Simulation summary

With MACE-MPA-0 (machine-learned potential), we obtain for a substitutional Na impurity at the Hf site (Na(Hf)) in ordered Hf0.25Zr0.75Bi (space group Pmmn) (1 in 4) an energy of substitution of 0.67 eV.